r²SCAN+rVV10 on rev-vdW-DF2 geometries predicts that an ordered monolayer of the thiol C12H26S (R-SH → RS* + ½ H2, R = dodecyl) on clean copper (111) surface (surface density 5.21 molecules per nm², 2 in each cell) (remark: this kind of calculation missed its lab check; without the metal adatoms that real thiolates bind; such changes were mostly too negative) has a change in work function on coating of -1.49 eV.